Simulation summary

In₂GaP₂Sb (100) surface (I4̄m2, no. 119), t_film = 10.5 Å; SCAN+rVV10; EA: 4.17 eV
BaSrNiPtPb₆ (Amm2, no. 38); PET-OMat-S (machine-learned potential); E_f: -0.33 eV atom⁻¹